Calculated properties

r2SCAN predicts that interstitial F at the Al3Sc(111)/N-terminated wurtzite AlN(000-1) coincidence interface (solute coverage 1 atom per 1.16 nm², 4:13 coincidence cell, 13.9° rotation, AlN strained 3.2% and 3.2%) (remark: not checked against measurements; an idealized interface, with no sites tried inside the AlN) has an energy of the solute at its most stable segregation site minus that at an interstitial site in bulk Al3Sc of -2.31 eV.